{"compound": "trigonal tellurium", "space_group": "P3₂21", "system": "neutral V_Te, +1.6% biaxial (0001) strain, 27-atom supercell, elemental reference states", "lab value": "Te (P3121): vacancy formation energy = 0.8 eV (single crystal, approximate, from quenched-in acceptor concentration attributed to vacancies, quenching)", "method": "DFT (LDA)", "remark": "doubtful: it includes the strain energy of another functional's geometry", "energy of formation [eV]": 1.52}